Simulation summary

Compound, Symmetry, Theory, PBEsol refractive index, PBEsol birefringence
Tl3PbF5, P4/nmm, "PBEsol, on the structure from r²SCAN+rVV10, of the electrons alone", 2.064, 0.102
WNBr3, Pmc21, "PBEsol, on the structure from r²SCAN+rVV10, of the electrons alone", 2.512, 0.454